Relaxed structures from a DFT study of these cases:
- a 2-atom Fe cluster on bare NiAl(110)
- a single Fe adatom on bare NiAl(110)
- a 3-atom Fe cluster on bare NiAl(110)
- a 4-atom Fe cluster on bare NiAl(110)
- a 5-atom Fe cluster on bare NiAl(110)
- a 6-atom Fe cluster on bare NiAl(110)

They can include metastable forms and reference structures, such as a clean host or a free molecule. Learned potentials proposed many of the starting structures, and made any amorphous part.

A slab (Al32Fe4Ni32, net moment 13.4 μB), relaxed in r2SCAN+rVV10 with the first 32 atoms held:
68
Lattice="11.4299 0 0 -5.7149 8.0822 0 0 0 24.6" pbc="T T F"
Al 1.429 0 2
Al 4.286 0 2
Al 7.144 0 2
Al 10.001 0 2
Ni 0 2.021 2
Ni 2.858 2.021 2
Ni 5.715 2.021 2
Ni 8.572 2.021 2
Al -1.429 4.041 2
Al 1.429 4.041 2
Al 4.286 4.041 2
Al 7.144 4.041 2
Ni -2.858 6.062 2
Ni 0 6.062 2
Ni 2.858 6.062 2
Ni 5.715 6.062 2
Ni 0 0 4.021
Ni 2.858 0 4.021
Ni 5.715 0 4.021
Ni 8.572 0 4.021
Al -1.429 2.021 4.021
Al 1.429 2.021 4.021
Al 4.286 2.021 4.021
Al 7.144 2.021 4.021
Ni -2.858 4.041 4.021
Ni 0 4.041 4.021
Ni 2.858 4.041 4.021
Ni 5.715 4.041 4.021
Al -4.286 6.062 4.021
Al -1.429 6.062 4.021
Al 1.429 6.062 4.021
Al 4.286 6.062 4.021
Ni -0.045 2.014 5.995
Ni 2.903 2.031 5.984
Ni 5.734 2.023 6.018
Ni 8.57 2.022 6.035
Al 1.405 4.049 6.006
Al 4.308 4.053 6.04
Ni -2.86 6.071 6.035
Ni -0.005 6.058 6.029
Ni 2.854 6.055 6.031
Ni 5.714 6.078 6.039
Al -4.279 8.076 6.032
Al -1.426 8.074 6.048
Al 1.432 8.077 6.037
Al 4.275 8.078 6.043
Al -1.434 4.045 6.055
Al 7.136 4.05 6.057
Al 1.457 2.025 7.871
Ni 2.822 4.126 7.939
Ni 8.559 0 7.96
Ni 0.014 4.042 8.017
Ni 5.707 4.033 8.034
Ni 8.561 4.05 7.96
Ni -2.854 8.08 8.023
Ni 0.032 8.058 7.951
Ni 5.706 8.065 7.981
Al 4.352 1.978 8.055
Al 7.152 2.02 8.144
Al -1.429 6.058 8.147
Al 9.984 2.034 8.168
Al 1.415 6.081 8.169
Al 4.295 6.079 8.158
Al 7.139 6.054 8.156
Fe 0.371 1.295 9.949
Fe 3.942 3.725 9.917
Fe 2.817 1.588 10.04
Fe 1.445 3.474 9.989

A slab (Al32Fe4Ni32, net moment 13 μB), relaxed in r2SCAN+rVV10 with the first 32 atoms held:
68
Lattice="11.4299 0 0 -5.7149 8.0822 0 0 0 24.6" pbc="T T F"
Al 1.429 0 2
Al 4.286 0 2
Al 7.144 0 2
Al 10.001 0 2
Ni 0 2.021 2
Ni 2.858 2.021 2
Ni 5.715 2.021 2
Ni 8.572 2.021 2
Al -1.429 4.041 2
Al 1.429 4.041 2
Al 4.286 4.041 2
Al 7.144 4.041 2
Ni -2.858 6.062 2
Ni 0 6.062 2
Ni 2.858 6.062 2
Ni 5.715 6.062 2
Ni 0 0 4.021
Ni 2.858 0 4.021
Ni 5.715 0 4.021
Ni 8.572 0 4.021
Al -1.429 2.021 4.021
Al 1.429 2.021 4.021
Al 4.286 2.021 4.021
Al 7.144 2.021 4.021
Ni -2.858 4.041 4.021
Ni 0 4.041 4.021
Ni 2.858 4.041 4.021
Ni 5.715 4.041 4.021
Al -4.286 6.062 4.021
Al -1.429 6.062 4.021
Al 1.429 6.062 4.021
Al 4.286 6.062 4.021
Ni 0.035 2.021 6.007
Ni 2.878 2.021 6.005
Ni 5.694 2.021 6.005
Ni 8.537 2.021 6.007
Al 1.448 4.045 6.032
Al 7.123 4.046 6.031
Al 4.286 4.062 6.017
Ni -2.856 6.032 6.034
Ni -0.001 6.032 6.035
Ni 2.859 6.092 6.035
Ni 5.713 6.092 6.034
Al -4.266 8.078 6.031
Al -1.428 8.062 6.017
Al 1.409 8.078 6.033
Al 10 0.007 6.085
Al -1.428 4.034 6.085
Al -1.429 2.021 7.931
Ni 2.909 4.064 7.94
Ni 5.663 4.065 7.94
Ni -2.806 8.059 7.94
Ni -0.051 8.06 7.94
Ni 0.141 0.024 8.052
Ni 8.432 0.025 8.055
Al 1.533 2.021 8.108
Al 4.286 2.021 8.133
Al 7.04 2.021 8.108
Ni 0.141 4.016 8.055
Ni 8.431 4.017 8.052
Al -1.427 6.035 8.115
Al -4.286 6.062 8.139
Al 1.429 6.062 8.14
Al 4.285 6.089 8.116
Fe 10.005 0.089 9.838
Fe -1.433 3.955 9.837
Fe -0.141 2.028 10.074
Fe 8.713 2.016 10.074

A slab (Al32Fe4Ni32, net moment 12.9 μB), relaxed in r2SCAN+rVV10 with the first 32 atoms held:
68
Lattice="11.4299 0 0 -5.7149 8.0822 0 0 0 24.6" pbc="T T F"
Al 1.429 0 2
Al 4.286 0 2
Al 7.144 0 2
Al 10.001 0 2
Ni 0 2.021 2
Ni 2.858 2.021 2
Ni 5.715 2.021 2
Ni 8.572 2.021 2
Al -1.429 4.041 2
Al 1.429 4.041 2
Al 4.286 4.041 2
Al 7.144 4.041 2
Ni -2.858 6.062 2
Ni 0 6.062 2
Ni 2.858 6.062 2
Ni 5.715 6.062 2
Ni 0 0 4.021
Ni 2.858 0 4.021
Ni 5.715 0 4.021
Ni 8.572 0 4.021
Al -1.429 2.021 4.021
Al 1.429 2.021 4.021
Al 4.286 2.021 4.021
Al 7.144 2.021 4.021
Ni -2.858 4.041 4.021
Ni 0 4.041 4.021
Ni 2.858 4.041 4.021
Ni 5.715 4.041 4.021
Al -4.286 6.062 4.021
Al -1.429 6.062 4.021
Al 1.429 6.062 4.021
Al 4.286 6.062 4.021
Al 1.44 0.007 6.031
Al 4.276 0.007 6.031
Ni -0.006 2.018 6.03
Ni 2.858 2.041 6.042
Ni 5.721 2.018 6.032
Ni 8.572 2.003 6.034
Al -1.438 4.03 6.042
Al 1.405 4.037 6.024
Al 4.311 4.038 6.023
Al 7.153 4.029 6.042
Ni 2.857 6.042 6.025
Ni -2.857 6.055 6.018
Ni -0.03 6.056 6.013
Ni 5.745 6.056 6.013
Al 1.431 8.076 6.049
Al 4.282 8.076 6.05
Ni 0.046 0.011 7.943
Ni 5.67 0.009 7.941
Ni 2.86 4.024 7.948
Ni -0.019 4.014 8.001
Ni 5.733 4.016 8
Ni 8.573 4.018 7.96
Al 1.342 6.092 8.044
Al 4.371 6.092 8.042
Ni -2.858 8.072 7.952
Ni 2.857 8.052 8.021
Al -4.268 6.046 8.147
Al -1.446 6.047 8.149
Al 1.429 2 8.158
Al 4.289 1.998 8.161
Al 7.144 1.998 8.154
Al 9.997 1.997 8.153
Fe 1.582 4.271 9.922
Fe 4.138 4.27 9.924
Fe 2.858 6.344 10
Fe 2.858 4.881 11.815

A slab (Al32Fe4Ni32, net moment 12.3 μB), relaxed in RPBE with the first 32 atoms held:
68
Lattice="11.4299 0 0 -5.7149 8.0822 0 0 0 24.6" pbc="T T F"
Al 1.429 0 2
Al 4.286 0 2
Al 7.144 0 2
Al 10.001 0 2
Ni 0 2.021 2
Ni 2.858 2.021 2
Ni 5.715 2.021 2
Ni 8.572 2.021 2
Al -1.429 4.041 2
Al 1.429 4.041 2
Al 4.286 4.041 2
Al 7.144 4.041 2
Ni -2.858 6.062 2
Ni 0 6.062 2
Ni 2.858 6.062 2
Ni 5.715 6.062 2
Ni 0 0 4.021
Ni 2.858 0 4.021
Ni 5.715 0 4.021
Ni 8.572 0 4.021
Al -1.429 2.021 4.021
Al 1.429 2.021 4.021
Al 4.286 2.021 4.021
Al 7.144 2.021 4.021
Ni -2.858 4.041 4.021
Ni 0 4.041 4.021
Ni 2.858 4.041 4.021
Ni 5.715 4.041 4.021
Al -4.286 6.062 4.021
Al -1.429 6.062 4.021
Al 1.429 6.062 4.021
Al 4.286 6.062 4.021
Ni -0.033 2.019 6.066
Ni 2.889 2.035 6.062
Ni 5.728 2.02 6.087
Ni 8.574 2.019 6.101
Al -1.436 4.046 6.131
Al 7.14 4.047 6.135
Al 1.403 4.052 6.083
Al 4.313 4.053 6.109
Ni -2.862 6.072 6.097
Ni -0.008 6.065 6.092
Ni 2.859 6.055 6.103
Ni 5.718 6.077 6.111
Al -4.283 8.081 6.116
Al -1.43 8.077 6.127
Al 1.433 8.076 6.117
Al 4.282 8.077 6.13
Al 1.459 2.032 8.032
Ni 8.566 4.041 8.112
Ni 2.836 4.126 8.054
Ni 0.029 8.058 8.1
Ni 2.847 8.077 8.115
Al 4.338 1.981 8.206
Ni -0.014 4.044 8.163
Ni 5.711 4.036 8.183
Ni -2.856 8.062 8.177
Ni 5.709 8.061 8.153
Al 7.151 2.017 8.295
Al 9.988 2.023 8.338
Al 7.142 6.048 8.307
Al -1.431 6.057 8.296
Al 1.412 6.074 8.329
Al 4.297 6.074 8.328
Fe 3.922 3.653 10.126
Fe 0.413 1.389 10.16
Fe 1.509 3.535 10.182
Fe 2.831 1.524 10.265

A slab (Al32Fe4Ni32, net moment 12.3 μB), relaxed in RPBE with the first 32 atoms held:
68
Lattice="11.4299 0 0 -5.7149 8.0822 0 0 0 24.6" pbc="T T F"
Al 1.429 0 2
Al 4.286 0 2
Al 7.144 0 2
Al 10.001 0 2
Ni 0 2.021 2
Ni 2.858 2.021 2
Ni 5.715 2.021 2
Ni 8.572 2.021 2
Al -1.429 4.041 2
Al 1.429 4.041 2
Al 4.286 4.041 2
Al 7.144 4.041 2
Ni -2.858 6.062 2
Ni 0 6.062 2
Ni 2.858 6.062 2
Ni 5.715 6.062 2
Ni 0 0 4.021
Ni 2.858 0 4.021
Ni 5.715 0 4.021
Ni 8.572 0 4.021
Al -1.429 2.021 4.021
Al 1.429 2.021 4.021
Al 4.286 2.021 4.021
Al 7.144 2.021 4.021
Ni -2.858 4.041 4.021
Ni 0 4.041 4.021
Ni 2.858 4.041 4.021
Ni 5.715 4.041 4.021
Al -4.286 6.062 4.021
Al -1.429 6.062 4.021
Al 1.429 6.062 4.021
Al 4.286 6.062 4.021
Al 1.436 0.004 6.11
Al 4.279 0.003 6.11
Ni -0.008 2.014 6.094
Ni 2.858 2.031 6.105
Ni 5.723 2.014 6.094
Ni 8.572 1.998 6.093
Al -1.439 4.028 6.119
Al 1.408 4.033 6.103
Al 4.308 4.033 6.101
Al 7.153 4.028 6.121
Ni 2.858 6.041 6.096
Ni -2.858 6.056 6.078
Ni -0.022 6.052 6.078
Ni 5.737 6.053 6.078
Al 1.431 8.07 6.128
Al 4.284 8.071 6.128
Ni 0.045 0.007 8.094
Ni 5.671 0.006 8.094
Ni -0.026 4.011 8.143
Ni 2.863 4.007 8.089
Ni 5.737 4.011 8.144
Ni 8.571 4.015 8.108
Ni -2.858 8.073 8.1
Al 1.352 6.078 8.193
Al 4.364 6.081 8.196
Ni 2.856 8.051 8.173
Al 1.426 2.004 8.321
Al 4.289 2.001 8.319
Al 7.149 1.994 8.301
Al 9.995 1.993 8.3
Al -4.267 6.043 8.294
Al -1.448 6.044 8.293
Fe 1.562 4.305 10.131
Fe 4.149 4.311 10.134
Fe 2.855 6.371 10.219
Fe 2.852 4.854 12.028

A slab (Al32Fe5Ni32, net moment 16.7 μB), relaxed in r2SCAN+rVV10 with the first 32 atoms held:
69
Lattice="11.4299 0 0 -5.7149 8.0822 0 0 0 24.6" pbc="T T F"
Al 1.429 0 2
Al 4.286 0 2
Al 7.144 0 2
Al 10.001 0 2
Ni 0 2.021 2
Ni 2.858 2.021 2
Ni 5.715 2.021 2
Ni 8.572 2.021 2
Al -1.429 4.041 2
Al 1.429 4.041 2
Al 4.286 4.041 2
Al 7.144 4.041 2
Ni -2.858 6.062 2
Ni 0 6.062 2
Ni 2.858 6.062 2
Ni 5.715 6.062 2
Ni 0 0 4.021
Ni 2.858 0 4.021
Ni 5.715 0 4.021
Ni 8.572 0 4.021
Al -1.429 2.021 4.021
Al 1.429 2.021 4.021
Al 4.286 2.021 4.021
Al 7.144 2.021 4.021
Ni -2.858 4.041 4.021
Ni 0 4.041 4.021
Ni 2.858 4.041 4.021
Ni 5.715 4.041 4.021
Al -4.286 6.062 4.021
Al -1.429 6.062 4.021
Al 1.429 6.062 4.021
Al 4.286 6.062 4.021
Al 1.456 0.011 6.028
Al 4.29 0.02 6.033
Ni -0.008 1.997 6.045
Ni 2.861 2.045 6.048
Ni 8.572 2.008 6.037
Al -1.43 4.03 6.017
Al 1.405 4.035 6.029
Al 7.152 4.04 6.04
Ni -2.84 6.07 6.023
Ni -0.014 6.069 6.017
Ni 2.824 6.052 6.012
Ni 5.747 6.071 6.011
Al 4.257 8.079 6.034
Al 7.144 0.006 6.057
Ni 5.721 2.042 6.052
Al 4.296 4.042 6.077
Ni -2.809 4.026 7.939
Ni -0.05 4.037 7.944
Al 4.302 6.044 7.942
Ni 0.017 0.02 7.964
Ni 2.889 0.014 8.013
Ni 5.688 0.02 7.957
Ni 2.738 4.079 8.031
Al 4.289 2.031 8.13
Al 1.43 2.06 8.148
Ni 5.827 4.04 8.086
Al -4.201 6.033 8.101
Al -1.428 6.067 8.145
Al 1.351 6.077 8.114
Ni 2.83 8.048 8.088
Al 7.166 2.006 8.157
Al 9.983 2.026 8.154
Fe 4.216 4.115 9.856
Fe -4.403 8.051 9.881
Fe 4.435 7.979 9.97
Fe 5.638 5.984 10.117
Fe 3.043 6.108 10.09

A slab (Al32Fe5Ni32, net moment 16.9 μB), relaxed in r2SCAN+rVV10 with the first 32 atoms held:
69
Lattice="11.4299 0 0 -5.7149 8.0822 0 0 0 24.6" pbc="T T F"
Al 1.429 0 2
Al 4.286 0 2
Al 7.144 0 2
Al 10.001 0 2
Ni 0 2.021 2
Ni 2.858 2.021 2
Ni 5.715 2.021 2
Ni 8.572 2.021 2
Al -1.429 4.041 2
Al 1.429 4.041 2
Al 4.286 4.041 2
Al 7.144 4.041 2
Ni -2.858 6.062 2
Ni 0 6.062 2
Ni 2.858 6.062 2
Ni 5.715 6.062 2
Ni 0 0 4.021
Ni 2.858 0 4.021
Ni 5.715 0 4.021
Ni 8.572 0 4.021
Al -1.429 2.021 4.021
Al 1.429 2.021 4.021
Al 4.286 2.021 4.021
Al 7.144 2.021 4.021
Ni -2.858 4.041 4.021
Ni 0 4.041 4.021
Ni 2.858 4.041 4.021
Ni 5.715 4.041 4.021
Al -4.286 6.062 4.021
Al -1.429 6.062 4.021
Al 1.429 6.062 4.021
Al 4.286 6.062 4.021
Al 1.454 0.009 6.03
Al 4.287 0.023 6.032
Ni -0.008 1.993 6.045
Ni 2.857 2.046 6.046
Ni 5.722 2.042 6.048
Ni 8.574 2.004 6.032
Al -1.429 4.03 6.014
Al 1.405 4.035 6.025
Al 7.156 4.041 6.036
Ni -2.838 6.073 6.017
Ni -0.018 6.072 6.011
Ni 2.822 6.052 6.006
Ni 5.752 6.07 6.006
Al 4.261 8.073 6.031
Al 7.143 0.005 6.055
Al 4.293 4.042 6.079
Ni -2.805 4.022 7.939
Ni -0.053 4.04 7.939
Al 4.302 6.035 7.933
Ni 0.012 0.012 7.978
Ni 2.888 0.015 8.007
Ni 5.688 0.025 7.951
Ni 2.723 4.084 8.033
Al 4.282 2.033 8.121
Al 7.168 2.003 8.148
Al 9.989 2.026 8.145
Al 1.43 2.061 8.142
Ni 5.843 4.036 8.078
Al -4.197 6.032 8.094
Al -1.428 6.07 8.139
Al 1.344 6.081 8.104
Ni 2.836 8.045 8.081
Fe 4.228 4.11 9.845
Fe -4.38 8.069 9.879
Fe 4.423 7.975 9.977
Fe 5.644 5.995 10.108
Fe 3.034 6.091 10.071

A slab (Al32Fe5Ni32, net moment 16.8 μB), relaxed in r2SCAN+rVV10 with the first 32 atoms held:
69
Lattice="11.4299 0 0 -5.7149 8.0822 0 0 0 24.6" pbc="T T F"
Al 1.429 0 2
Al 4.286 0 2
Al 7.144 0 2
Al 10.001 0 2
Ni 0 2.021 2
Ni 2.858 2.021 2
Ni 5.715 2.021 2
Ni 8.572 2.021 2
Al -1.429 4.041 2
Al 1.429 4.041 2
Al 4.286 4.041 2
Al 7.144 4.041 2
Ni -2.858 6.062 2
Ni 0 6.062 2
Ni 2.858 6.062 2
Ni 5.715 6.062 2
Ni 0 0 4.021
Ni 2.858 0 4.021
Ni 5.715 0 4.021
Ni 8.572 0 4.021
Al -1.429 2.021 4.021
Al 1.429 2.021 4.021
Al 4.286 2.021 4.021
Al 7.144 2.021 4.021
Ni -2.858 4.041 4.021
Ni 0 4.041 4.021
Ni 2.858 4.041 4.021
Ni 5.715 4.041 4.021
Al -4.286 6.062 4.021
Al -1.429 6.062 4.021
Al 1.429 6.062 4.021
Al 4.286 6.062 4.021
Al 4.287 0.003 6.039
Ni -0.019 2.032 6.027
Ni 2.809 2.036 5.986
Ni 5.765 2.036 5.986
Ni 8.59 2.033 6.028
Al 1.407 4.057 6.045
Al 4.287 4.057 5.977
Al 7.165 4.058 6.046
Ni 2.847 6.061 6.045
Ni 5.725 6.061 6.045
Al 4.286 8.078 6.026
Al -1.428 4.059 6.072
Ni -2.852 6.08 6.057
Ni -0.005 6.08 6.057
Al -4.284 8.081 6.051
Al 1.426 8.081 6.052
Al 4.288 2.035 7.86
Ni 2.893 8.077 7.948
Ni 5.679 8.078 7.948
Ni 2.868 0.026 8.033
Ni 5.705 0.026 8.035
Ni 0.017 4.049 8.04
Ni 8.558 4.049 8.041
Ni 2.903 4.089 7.977
Ni 5.666 4.091 7.979
Al 1.372 1.984 8.078
Al 7.199 1.982 8.079
Al -1.429 2.032 8.154
Al -4.273 6.105 8.18
Al -1.429 6.064 8.174
Al 1.416 6.104 8.179
Al 4.286 6.105 8.171
Fe 1.712 3.862 9.916
Fe 6.877 3.864 9.908
Fe 3.066 1.65 9.995
Fe 5.505 1.669 10.004
Fe 4.286 3.719 9.997

A slab (Al32Fe5Ni32, net moment 16.1 μB), relaxed in r2SCAN+rVV10 with the first 32 atoms held:
69
Lattice="11.4299 0 0 -5.7149 8.0822 0 0 0 24.6" pbc="T T F"
Al 1.429 0 2
Al 4.286 0 2
Al 7.144 0 2
Al 10.001 0 2
Ni 0 2.021 2
Ni 2.858 2.021 2
Ni 5.715 2.021 2
Ni 8.572 2.021 2
Al -1.429 4.041 2
Al 1.429 4.041 2
Al 4.286 4.041 2
Al 7.144 4.041 2
Ni -2.858 6.062 2
Ni 0 6.062 2
Ni 2.858 6.062 2
Ni 5.715 6.062 2
Ni 0 0 4.021
Ni 2.858 0 4.021
Ni 5.715 0 4.021
Ni 8.572 0 4.021
Al -1.429 2.021 4.021
Al 1.429 2.021 4.021
Al 4.286 2.021 4.021
Al 7.144 2.021 4.021
Ni -2.858 4.041 4.021
Ni 0 4.041 4.021
Ni 2.858 4.041 4.021
Ni 5.715 4.041 4.021
Al -4.286 6.062 4.021
Al -1.429 6.062 4.021
Al 1.429 6.062 4.021
Al 4.286 6.062 4.021
Al 1.456 0 6.01
Al 4.259 0 6.009
Al 7.116 0 6.028
Al 10.029 0.001 6.027
Ni 0.031 2.025 6.019
Ni 2.858 2.037 6.02
Ni 5.684 2.023 6.021
Ni 8.572 1.997 6.036
Ni -2.858 6.045 6.02
Ni -0.031 6.058 6.019
Ni 2.858 6.086 6.036
Ni 5.746 6.059 6.021
Al -1.444 4.025 6.057
Al 7.157 4.026 6.056
Al 1.444 4.057 6.057
Al 4.273 4.057 6.056
Ni 0.104 0.001 7.948
Ni 2.857 0 7.945
Ni 5.61 0 7.948
Ni 8.573 0 7.939
Ni 0 4.041 7.947
Ni 5.715 4.041 7.943
Ni 8.571 3.976 8.045
Ni 2.859 4.108 8.046
Al -1.349 2.02 8.092
Al 1.461 2.042 8.149
Al 7.06 2.02 8.095
Al -1.461 6.041 8.149
Al 1.349 6.063 8.091
Al 4.37 6.062 8.094
Al 4.256 2.043 8.15
Al -4.256 6.04 8.15
Fe 10.043 0.001 9.871
Fe 1.388 8.078 9.871
Fe 8.572 1.868 10.114
Fe 2.858 6.209 10.112
Fe 2.857 8.079 11.7

A slab (Al32Fe5Ni32, net moment 15.4 μB), relaxed in RPBE with the first 32 atoms held:
69
Lattice="11.4299 0 0 -5.7149 8.0822 0 0 0 24.6" pbc="T T F"
Al 1.429 0 2
Al 4.286 0 2
Al 7.144 0 2
Al 10.001 0 2
Ni 0 2.021 2
Ni 2.858 2.021 2
Ni 5.715 2.021 2
Ni 8.572 2.021 2
Al -1.429 4.041 2
Al 1.429 4.041 2
Al 4.286 4.041 2
Al 7.144 4.041 2
Ni -2.858 6.062 2
Ni 0 6.062 2
Ni 2.858 6.062 2
Ni 5.715 6.062 2
Ni 0 0 4.021
Ni 2.858 0 4.021
Ni 5.715 0 4.021
Ni 8.572 0 4.021
Al -1.429 2.021 4.021
Al 1.429 2.021 4.021
Al 4.286 2.021 4.021
Al 7.144 2.021 4.021
Ni -2.858 4.041 4.021
Ni 0 4.041 4.021
Ni 2.858 4.041 4.021
Ni 5.715 4.041 4.021
Al -4.286 6.062 4.021
Al -1.429 6.062 4.021
Al 1.429 6.062 4.021
Al 4.286 6.062 4.021
Al 1.46 0.013 6.099
Al 4.291 0.021 6.109
Al 7.143 0.006 6.138
Ni -0.009 1.998 6.114
Ni 2.861 2.045 6.12
Ni 5.719 2.043 6.114
Ni 8.572 2.015 6.093
Al -1.429 4.032 6.094
Al 1.408 4.033 6.108
Al 7.151 4.046 6.119
Ni 2.827 6.049 6.083
Ni -2.84 6.072 6.085
Ni -0.012 6.069 6.075
Ni 5.743 6.076 6.089
Al 4.252 8.076 6.104
Al 4.295 4.046 6.155
Ni 0.008 0.008 8.058
Ni 5.687 0.033 8.104
Ni -2.807 4.024 8.085
Ni -0.051 4.028 8.088
Al 4.303 6.037 8.093
Ni 2.903 0.026 8.156
Ni 5.844 4.048 8.243
Ni 2.726 4.08 8.185
Ni 2.82 8.047 8.242
Al 1.424 2.039 8.308
Al 7.17 2.006 8.296
Al 9.986 2.009 8.309
Al 4.286 2.056 8.275
Al -4.187 6.056 8.251
Al -1.423 6.069 8.288
Al 1.337 6.08 8.265
Fe 4.201 4.081 10.08
Fe -4.448 8.036 10.086
Fe 4.467 7.979 10.185
Fe 5.671 5.96 10.288
Fe 3.055 6.083 10.261

A slab (Al32Fe5Ni32, net moment 15 μB), relaxed in RPBE with the first 32 atoms held:
69
Lattice="11.4299 0 0 -5.7149 8.0822 0 0 0 24.6" pbc="T T F"
Al 1.429 0 2
Al 4.286 0 2
Al 7.144 0 2
Al 10.001 0 2
Ni 0 2.021 2
Ni 2.858 2.021 2
Ni 5.715 2.021 2
Ni 8.572 2.021 2
Al -1.429 4.041 2
Al 1.429 4.041 2
Al 4.286 4.041 2
Al 7.144 4.041 2
Ni -2.858 6.062 2
Ni 0 6.062 2
Ni 2.858 6.062 2
Ni 5.715 6.062 2
Ni 0 0 4.021
Ni 2.858 0 4.021
Ni 5.715 0 4.021
Ni 8.572 0 4.021
Al -1.429 2.021 4.021
Al 1.429 2.021 4.021
Al 4.286 2.021 4.021
Al 7.144 2.021 4.021
Ni -2.858 4.041 4.021
Ni 0 4.041 4.021
Ni 2.858 4.041 4.021
Ni 5.715 4.041 4.021
Al -4.286 6.062 4.021
Al -1.429 6.062 4.021
Al 1.429 6.062 4.021
Al 4.286 6.062 4.021
Al 1.455 0 6.085
Al 4.26 0 6.084
Al 7.118 0 6.103
Al 10.027 0 6.102
Ni 0.028 2.025 6.087
Ni 2.857 2.038 6.079
Ni 5.687 2.025 6.087
Ni 8.572 1.998 6.106
Al -1.442 4.024 6.138
Al 7.157 4.024 6.138
Al 1.442 4.058 6.138
Al 4.273 4.058 6.138
Ni -2.857 6.044 6.079
Ni -0.028 6.058 6.087
Ni 2.858 6.085 6.105
Ni 5.743 6.058 6.087
Ni 0.105 0.001 8.088
Ni 2.857 0 8.088
Ni 5.609 0.001 8.089
Ni 8.573 0 8.087
Ni 0 4.041 8.098
Ni 5.715 4.041 8.097
Al -1.347 2.013 8.25
Ni 8.572 3.975 8.204
Ni 2.858 4.108 8.204
Al 1.347 6.07 8.249
Al 1.464 2.044 8.295
Al 4.251 2.044 8.295
Al 7.062 2.013 8.251
Al -4.251 6.039 8.295
Al -1.464 6.039 8.295
Al 4.368 6.069 8.25
Fe 10.055 -0.001 10.083
Fe 1.375 8.081 10.083
Fe 8.573 1.873 10.296
Fe 2.857 6.206 10.294
Fe 2.857 8.08 11.924

A slab (Al32Fe6Ni32, net moment 19.6 μB), relaxed in r2SCAN+rVV10 with the first 32 atoms held:
70
Lattice="11.4299 0 0 -5.7149 8.0822 0 0 0 24.6" pbc="T T F"
Al 1.429 0 2
Al 4.286 0 2
Al 7.144 0 2
Al 10.001 0 2
Ni 0 2.021 2
Ni 2.858 2.021 2
Ni 5.715 2.021 2
Ni 8.572 2.021 2
Al -1.429 4.041 2
Al 1.429 4.041 2
Al 4.286 4.041 2
Al 7.144 4.041 2
Ni -2.858 6.062 2
Ni 0 6.062 2
Ni 2.858 6.062 2
Ni 5.715 6.062 2
Ni 0 0 4.021
Ni 2.858 0 4.021
Ni 5.715 0 4.021
Ni 8.572 0 4.021
Al -1.429 2.021 4.021
Al 1.429 2.021 4.021
Al 4.286 2.021 4.021
Al 7.144 2.021 4.021
Ni -2.858 4.041 4.021
Ni 0 4.041 4.021
Ni 2.858 4.041 4.021
Ni 5.715 4.041 4.021
Al -4.286 6.062 4.021
Al -1.429 6.062 4.021
Al 1.429 6.062 4.021
Al 4.286 6.062 4.021
Al 1.41 0.006 6.028
Al 4.304 0.001 6.036
Al 9.999 0.015 6.031
Ni 0.001 2.031 6.048
Ni 5.715 2.011 6.047
Al -1.408 4.039 6.036
Al 4.282 4.027 6.032
Al 7.125 4.035 6.029
Ni -2.883 6.062 6.005
Ni 0.039 6.062 6.008
Ni 2.865 6.063 6.026
Ni 5.69 6.061 6.023
Al 7.15 0.009 6.053
Ni 2.857 1.998 6.065
Ni 8.573 2.042 6.063
Al 1.434 4.032 6.052
Al -1.428 6.061 7.936
Ni 2.836 0.025 8
Ni 8.602 0.004 7.96
Ni 11.404 0.006 8.006
Ni 2.887 4.039 7.96
Ni 5.685 4.032 8.007
Ni 8.553 4.014 8.001
Ni 0.033 4.074 8.072
Al 1.485 6.062 8.12
Al 7.059 6.06 8.052
Ni 0.031 8.052 8.075
Al -1.407 2.002 8.153
Al 4.3 2.039 8.152
Al 7.127 1.977 8.159
Al 1.409 2.065 8.164
Al 4.284 6.062 8.15
Fe 7.26 4.074 9.92
Fe -4.168 8.052 9.924
Fe -1.49 4.099 9.967
Fe -2.791 6.058 9.963
Fe -1.498 8.02 9.967
Fe -0.176 6.062 10.11

A slab (Al32Fe6Ni32, net moment 19.7 μB), relaxed in r2SCAN+rVV10 with the first 32 atoms held:
70
Lattice="11.4299 0 0 -5.7149 8.0822 0 0 0 24.6" pbc="T T F"
Al 1.429 0 2
Al 4.286 0 2
Al 7.144 0 2
Al 10.001 0 2
Ni 0 2.021 2
Ni 2.858 2.021 2
Ni 5.715 2.021 2
Ni 8.572 2.021 2
Al -1.429 4.041 2
Al 1.429 4.041 2
Al 4.286 4.041 2
Al 7.144 4.041 2
Ni -2.858 6.062 2
Ni 0 6.062 2
Ni 2.858 6.062 2
Ni 5.715 6.062 2
Ni 0 0 4.021
Ni 2.858 0 4.021
Ni 5.715 0 4.021
Ni 8.572 0 4.021
Al -1.429 2.021 4.021
Al 1.429 2.021 4.021
Al 4.286 2.021 4.021
Al 7.144 2.021 4.021
Ni -2.858 4.041 4.021
Ni 0 4.041 4.021
Ni 2.858 4.041 4.021
Ni 5.715 4.041 4.021
Al -4.286 6.062 4.021
Al -1.429 6.062 4.021
Al 1.429 6.062 4.021
Al 4.286 6.062 4.021
Ni 2.875 2.021 6.03
Ni 5.677 2.022 5.979
Ni 8.584 2.02 5.994
Al 4.299 4.055 6.045
Al 7.131 4.063 6.012
Ni -0.001 6.043 6.042
Ni 5.716 6.083 6.044
Al -1.417 8.071 6.047
Al 1.416 8.062 6.012
Al 1.433 0.005 6.052
Al 10.009 -0.001 6.058
Ni -0.002 2.021 6.052
Al -1.423 4.041 6.057
Al 1.433 4.036 6.052
Ni -2.855 6.056 6.057
Ni 2.861 6.067 6.056
Al 7.085 2.021 7.885
Ni 2.896 0.011 7.96
Ni 2.896 4.034 7.959
Ni -2.926 4.139 8.011
Ni 5.748 4.062 8.014
Ni 2.789 7.985 8.012
Ni 0.036 8.058 8.018
Ni 0.033 0.049 8.067
Al 1.495 2.021 8.109
Al 9.866 2.02 8.081
Ni 0.032 3.99 8.068
Al 4.311 6.032 8.146
Al -1.411 6.095 8.144
Al 4.326 2.02 8.162
Al 1.411 6.001 8.167
Al -4.306 6.121 8.171
Fe 9.968 0.077 9.938
Fe 7.414 0.729 9.949
Fe -1.466 3.975 9.933
Fe 7.406 3.323 9.951
Fe -0.099 2.026 10.124
Fe 9.075 2.028 11.015
